crystal & symmetry & case & experimental value & method & remark & result \\
\hline
karrooite (MgTi2O5) & - & In_{Mg}, 1 out of 6 & undoped MgTi2O5 (Cmcm): band gap 3.6 eV (298 K) & DFT (PBEsol) & doubtful: the moment doesn't fit the electron count, so bands are partly filled on this k-mesh & calculated width of the largest electronic gap close to EF 2.909 eV; calculated highest occupied to lowest unoccupied eigenvalue gap 0.000 eV \\
BaSr3Zn3F14 & P31m & - & - & r2SCAN meta-GGA & doubtful & hole effective mass (harmonic mean over directions) 6.884 m_0 \\